* PdTe₅ (space group P2/m, monoclinic): r²SCAN ⟨ε_2^inter⟩ (λ = 800–2500 nm) 65.9, mean absorption cross section per unit volume of a small sphere in water at wavelengths from 700 to 1350 nm 1.8 μm² per μm³, mean absorption cross section per unit volume of a small sphere in water at wavelengths from 400 to 700 nm 12.6 μm² per μm³
* BaGe (space group Cmcm, orthorhombic): r²SCAN ⟨ε_2^inter⟩ (λ = 800–2500 nm) 11.4, mean absorption cross section per unit volume of a small sphere in water at wavelengths from 700 to 1350 nm 5.0 μm² per μm³, mean absorption cross section per unit volume of a small sphere in water at wavelengths from 400 to 700 nm 11.3 μm² per μm³
* A15 Nb₃Bi: r²SCAN+rVV10 ⟨ε_2^inter⟩ (λ = 800–2500 nm) 48.3, mean absorption cross section per unit volume of a small sphere in water at wavelengths from 700 to 1350 nm 3.58 μm² per μm³, mean absorption cross section per unit volume of a small sphere in water at wavelengths from 400 to 700 nm 9.8 μm² per μm³
* Fe₃Ge (space group Pm3̄m, cubic): r²SCAN+rVV10 ⟨ε_2^inter⟩ (λ = 800–2500 nm) 31.2, mean absorption cross section per unit volume of a small sphere in water at wavelengths from 700 to 1350 nm 5.2 μm² per μm³, mean absorption cross section per unit volume of a small sphere in water at wavelengths from 400 to 700 nm 17.6 μm² per μm³
* LaNiCuSn₂ (space group P4/nmm, tetragonal): r²SCAN ⟨ε_2^inter⟩ (λ = 800–2500 nm) 21.6, mean absorption cross section per unit volume of a small sphere in water at wavelengths from 700 to 1350 nm 8.5 μm² per μm³, mean absorption cross section per unit volume of a small sphere in water at wavelengths from 400 to 700 nm 16.8 μm² per μm³
* Sc₄BSe₃ (space group Cmmm, orthorhombic): r²SCAN ⟨ε_2^inter⟩ (λ = 800–2500 nm) 7.1, mean absorption cross section per unit volume of a small sphere in water at wavelengths from 700 to 1350 nm 7.3 μm² per μm³, mean absorption cross section per unit volume of a small sphere in water at wavelengths from 400 to 700 nm 15.9 μm² per μm³
* Sc₃Sb₂Se (space group C2/m, monoclinic): r²SCAN ⟨ε_2^inter⟩ (λ = 800–2500 nm) 7.3, mean absorption cross section per unit volume of a small sphere in water at wavelengths from 700 to 1350 nm 7.8 μm² per μm³, mean absorption cross section per unit volume of a small sphere in water at wavelengths from 400 to 700 nm 13.6 μm² per μm³
* Ti4Zn2O (space group Fd-3m): r²SCAN ⟨ε_2^inter⟩ (λ = 800–2500 nm) 35.0, mean absorption cross section per unit volume of a small sphere in water at wavelengths from 700 to 1350 nm 4.7 μm² per μm³, mean absorption cross section per unit volume of a small sphere in water at wavelengths from 400 to 700 nm 13.2 μm² per μm³
* Sc₃Pt₂In₃ (space group P6̄2m, hexagonal): r²SCAN ⟨ε_2^inter⟩ (λ = 800–2500 nm) 36.9, mean absorption cross section per unit volume of a small sphere in water at wavelengths from 700 to 1350 nm 3.8 μm² per μm³, mean absorption cross section per unit volume of a small sphere in water at wavelengths from 400 to 700 nm 17.5 μm² per μm³
* RbRhBi₃ (space group I4mm, tetragonal): r²SCAN+rVV10 ⟨ε_2^inter⟩ (λ = 800–2500 nm) 20.3, mean absorption cross section per unit volume of a small sphere in water at wavelengths from 700 to 1350 nm 5.87 μm² per μm³, mean absorption cross section per unit volume of a small sphere in water at wavelengths from 400 to 700 nm 15.7 μm² per μm³
* Zr₂Ir (space group I4/mcm, tetragonal): r²SCAN ⟨ε_2^inter⟩ (λ = 800–2500 nm) 49.4, mean absorption cross section per unit volume of a small sphere in water at wavelengths from 700 to 1350 nm 5.1 μm² per μm³, mean absorption cross section per unit volume of a small sphere in water at wavelengths from 400 to 700 nm 14.0 μm² per μm³
* C54 TiSi₂: r²SCAN ⟨ε_2^inter⟩ (λ = 800–2500 nm) 21.3, mean absorption cross section per unit volume of a small sphere in water at wavelengths from 700 to 1350 nm 5.7 μm² per μm³, mean absorption cross section per unit volume of a small sphere in water at wavelengths from 400 to 700 nm 11.1 μm² per μm³
* ScPdZn (space group Cmcm, orthorhombic): r²SCAN ⟨ε_2^inter⟩ (λ = 800–2500 nm) 29.8, mean absorption cross section per unit volume of a small sphere in water at wavelengths from 700 to 1350 nm 5.5 μm² per μm³, mean absorption cross section per unit volume of a small sphere in water at wavelengths from 400 to 700 nm 23.8 μm² per μm³
* Zr2CS MAX phase (space group P63/mmc): r²SCAN ⟨ε_2^inter⟩ (λ = 800–2500 nm) 34.5, mean absorption cross section per unit volume of a small sphere in water at wavelengths from 700 to 1350 nm 5.7 μm² per μm³, mean absorption cross section per unit volume of a small sphere in water at wavelengths from 400 to 700 nm 22.2 μm² per μm³
* Ti₂NbSn (space group P4₂/mmc, tetragonal): r²SCAN ⟨ε_2^inter⟩ (λ = 800–2500 nm) 42.8, mean absorption cross section per unit volume of a small sphere in water at wavelengths from 700 to 1350 nm 4.99 μm² per μm³, mean absorption cross section per unit volume of a small sphere in water at wavelengths from 400 to 700 nm 14.2 μm² per μm³
* ScAg₂In₄ (space group I4/mmm, tetragonal): r²SCAN ⟨ε_2^inter⟩ (λ = 800–2500 nm) 45.0, mean absorption cross section per unit volume of a small sphere in water at wavelengths from 700 to 1350 nm 4.1 μm² per μm³, mean absorption cross section per unit volume of a small sphere in water at wavelengths from 400 to 700 nm 10.7 μm² per μm³
* Bi₄As₃S (space group Pm, monoclinic): r²SCAN ⟨ε_2^inter⟩ (λ = 800–2500 nm) 39.1, mean absorption cross section per unit volume of a small sphere in water at wavelengths from 700 to 1350 nm 2.5 μm² per μm³, mean absorption cross section per unit volume of a small sphere in water at wavelengths from 400 to 700 nm 6.6 μm² per μm³
* Zr₂SiSb₃ (space group P4̄m2, tetragonal): r²SCAN ⟨ε_2^inter⟩ (λ = 800–2500 nm) 17.6, mean absorption cross section per unit volume of a small sphere in water at wavelengths from 700 to 1350 nm 4.0 μm² per μm³, mean absorption cross section per unit volume of a small sphere in water at wavelengths from 400 to 700 nm 9.0 μm² per μm³
* YZr₄N₄ (space group I4/m, tetragonal): r²SCAN ⟨ε_2^inter⟩ (λ = 800–2500 nm) 38.6, mean absorption cross section per unit volume of a small sphere in water at wavelengths from 700 to 1350 nm 5.5 μm² per μm³, mean absorption cross section per unit volume of a small sphere in water at wavelengths from 400 to 700 nm 27.1 μm² per μm³
* Ca₃Ni₄As₄ (space group Immm, orthorhombic): r²SCAN ⟨ε_2^inter⟩ (λ = 800–2500 nm) 20.4, mean absorption cross section per unit volume of a small sphere in water at wavelengths from 700 to 1350 nm 8.1 μm² per μm³, mean absorption cross section per unit volume of a small sphere in water at wavelengths from 400 to 700 nm 25.4 μm² per μm³
* Sc₃Ir₂Cu (space group Cmmm, orthorhombic): r²SCAN ⟨ε_2^inter⟩ (λ = 800–2500 nm) 32.3, mean absorption cross section per unit volume of a small sphere in water at wavelengths from 700 to 1350 nm 5.6 μm² per μm³, mean absorption cross section per unit volume of a small sphere in water at wavelengths from 400 to 700 nm 21.6 μm² per μm³
* Y₂SbSe (space group Pmmn, orthorhombic): r²SCAN ⟨ε_2^inter⟩ (λ = 800–2500 nm) 2.8, mean absorption cross section per unit volume of a small sphere in water at wavelengths from 700 to 1350 nm 19.4 μm² per μm³, mean absorption cross section per unit volume of a small sphere in water at wavelengths from 400 to 700 nm 11.7 μm² per μm³
* Nb₂Se (space group C2/m, monoclinic): r²SCAN+rVV10 ⟨ε_2^inter⟩ (λ = 800–2500 nm) 44.2, mean absorption cross section per unit volume of a small sphere in water at wavelengths from 700 to 1350 nm 4.7 μm² per μm³, mean absorption cross section per unit volume of a small sphere in water at wavelengths from 400 to 700 nm 13.2 μm² per μm³
* ZrFe₃Si₂ (space group C2/m, monoclinic): r²SCAN ⟨ε_2^inter⟩ (λ = 800–2500 nm) 42.5, mean absorption cross section per unit volume of a small sphere in water at wavelengths from 700 to 1350 nm 5.0 μm² per μm³, mean absorption cross section per unit volume of a small sphere in water at wavelengths from 400 to 700 nm 15.0 μm² per μm³